crystal; case; functional; remark; difference in vacancy-mediated diffusion activation energy from Ru self-diffusion, taken as barrier difference less vacancy binding energy [eV]
Li_Ru in a-Ru₈₀P₂₀; mean over sites; r²SCAN; "this method missed its lab check; a learned potential made the glass; only 2 sites gave a value; sites were chosen for an easy hop of the host's atom"; -0.84
Hf_Ru in a-Ru₅₀Zr₅₀; mean over sites; r²SCAN; "this method missed its lab check; a learned potential made the glass; some hops differ from the host atom's; only 2 sites gave a value; sites were chosen for an easy hop of the host's atom"; 0.10
Hf_Ru in a-Ru₈₀P₂₀; mean over sites; r²SCAN; "this method missed its lab check; a learned potential made the glass; other atoms move most in some hops; some hops end in hardly any well; sites were chosen for an easy hop of the host's atom"; -0.86